At the r2SCAN+U+rVV10 level, CrI2Cl (C2/m, No. 12) shows an electron m* at 14° relative to the c axis of 0.99 m_0, an electron effective mass along the b axis of 3.9 m_0 and a m_e* (14° from a*) of 4.9 m_0.
At the r²SCAN level, Zr6NiAs2 (P-62m, No. 189) shows an E_f of -0.82 eV per atom.
At the r²SCAN level, NaBi3O4Cl2 (Amm2, No. 38) shows an electron occupation of the 3p subshell per chlorine atom of 5.6 and a DOS-weighted average of E − E_VBM over occupied Cl 3p states of -1.56 eV.
According to r²SCAN, ScVC2 (P63/mmc, No. 194) (remark: metallic, and in good metals electrons carry most of the heat) has a bulk modulus divided by modulus of rigidity of 1.42, a longitudinal speed of sound of 9.41 km s⁻¹, a shear-wave speed c_s of 5.68 km s⁻¹, a v_m of 6.28 km s⁻¹, a θ_Debye of 851 K and a lower limit of lattice thermal conductivity of 2.4 W/(m·K).
At the r2SCAN+rVV10 level, C15H19NO (P-1, No. 2) shows a valence-band hole effective mass at an angle of 2° to a of 2.4 m_0, a hole eff. mass (9° from [01−1]) of 20 m_0 and a hole effective mass m_h* at 26° from the b* axis of 31 m_0.
According to r2SCAN+U, Mg2MnF6 (P-31m, No. 162) has a rigidity modulus of 43.6 GPa, an elastic modulus of 113 GPa, a Poisson's coefficient ν of 0.30, a crystal density of 3.49 g/cm3, an inverse volume compressibility of 93.0 GPa and an A^U of 0.40.
According to r²SCAN, ZrMn2Pt9 (P4/mmm, No. 123) has a volume of 15.4 Å³/atom.
At the r²SCAN level, V2MoAu (P4/mmm, No. 123) (remark: metallic, and in good metals electrons carry most of the heat) shows a bulk modulus divided by modulus of rigidity of 2.13, a longitudinal speed of sound of 5.26 km s⁻¹, a shear-wave speed c_s of 2.83 km s⁻¹, a v_m of 3.16 km s⁻¹, a θ_Debye of 381 K and a lower limit of lattice thermal conductivity of 1.0 W/(m·K).